{"formula": "CoIrAsO6", "sg": "P-31c", "xc": "r2SCAN+U", "Co 3d electron count per atom (filled states)": 7.1, "mean energy of the filled cobalt 3d states measured from the Fermi level [eV]": -3.36, "Ir 5d electron count per atom (filled states)": 6.4, "mean energy of the filled iridium 5d states measured from the Fermi level [eV]": -4.28, "As 4s electron count per atom (filled states)": 0.7, "mean energy of the filled arsenic 4s states measured from the Fermi level [eV]": -10.30}